crystal	symmetry	case	theory	remark	result	experiment
ScC	Pmmn	-	DFT (PBEsol)	-	theoretical band gap 0.00 eV	ScC (Fm-3m): band gap = 0 eV (a metal, no gap)
Mg2CoH6	P6_3mc, hexagonal	-	r2SCAN meta-GGA	the magnetic order is undecided	maximum local moment m_max 0.13 μ_B; magnetization 0.03 T; abs((N_↑ − N_↓)/(N_↑ + N_↓)) at EF 20 %; ferromagnetic stabilization energy relative to the lowest competing magnetic order 0.0 meV per magnetic atom	-
Ca2AgNi2(AsO4)3	P2_1/c, monoclinic	-	r2SCAN+U	-	volume per atom 12.4 Å³ per atom	-
Rb3Cu5Se5	C222_1, orthorhombic	wavelength: 633, thickness: 10	r2SCAN+rVV10	-	a* (+ red, − green) 9; color coordinate b* -14; metric chroma (C*) 17; solar absorptivity of a planar surface 66 %; visible light transmission (VLT) at 10 nm film thickness 96 %; hyperbolic bandwidth 1.51 eV	-